Computed values

| Crystal | Symmetry | Method | K0 [GPa] | observed |
|---|---|---|---|---|
| FeGa2Se4 | P-42m | DFT-r2SCAN | 47 | - |
| Rb3OCl | Pnma | r2SCAN+rVV10 | 20 | - |
| K3In2Te4 | P1, No. 1 | r2SCAN+rVV10 | 12 | - |
| Zr8Ge7MoO32 | I-4, No. 82 | DFT-r2SCAN | 226 | - |
| Heusler ScPd2Ga | - | DFT-r2SCAN | 142 | - |
| Ti4CuGa5 | P4/mmm | DFT-r2SCAN | 128 | - |
| Nd2PdSb4 | P-4m2 | r2SCAN+rVV10 | 72 | - |
| Sr4CdO5 | I4/m, No. 87 | DFT-r2SCAN | 98 | - |
| NbFe3Ni12 | P4/mmm | DFT-r2SCAN | 217 | - |
| Sr15CuGe16O48 | I4mm, No. 107 | DFT-r2SCAN | 184 | - |
| NaAgF4 | I4/mcm | r2SCAN+rVV10 | 48 | - |
| γ-cuprous bromide | F-43m, No. 216 | DFT-r2SCAN | 50 | bulk modulus = 38.7 GPa |
| KMo2SbO8 | P-1 | DFT-r2SCAN | 29 | - |
| Ra4CaHf5O15 | R-3m, No. 166 | DFT-r2SCAN | 169 | - |
| CaAcIn | P63/mmc, No. 194 | DFT-r2SCAN | 37 | - |
| BGSe | Pc, No. 7 | DFT-r2SCAN | 31 | - |
| Ag2Zn3 | C2/m, No. 12 | DFT-r2SCAN | 104 | - |
| Ga2SbP | I-42d | DFT-r2SCAN | 68 | - |
| HfRuBi | F-43m, No. 216 | DFT-r2SCAN | 139 | - |
| CaRh2B2 | Fddd | DFT-r2SCAN | 162 | - |
| TlCuSe2 | I-42d | r2SCAN+rVV10 | 58 | - |
| Cu3SbSe4 | P-43m, No. 215 | DFT-r2SCAN | 66 | - |
| Co8Rh15ZrS32 | Cm, No. 8 | DFT-r2SCAN | 106 | - |
| Sc2S | P63/mmc, No. 194 | DFT-r2SCAN | 78 | - |
| TiAl2 | Cmmm, No. 65 | DFT-r2SCAN | 118 | - |
| Co(H2PO2)Cl·H2O | Pbca, No. 61 | r2SCAN+rVV10 | 27 | - |
| Pd2Au7 | P-31m, No. 162 | DFT-r2SCAN | 161 | - |
| Zr4Si3Sb5 | P-4m2, No. 115 | DFT-r2SCAN | 106 | - |
| Ga3AsTeSe2 | Cm | r2SCAN+rVV10 | 47 | - |
| Rh2Zn2B | Cmcm | DFT-r2SCAN | 191 | - |
| Rb2NiO2 | I4/mmm, No. 139 | r2SCAN+U | 30 | - |
| Nb2S3 | P21/m, No. 11 | DFT-r2SCAN | 88 | - |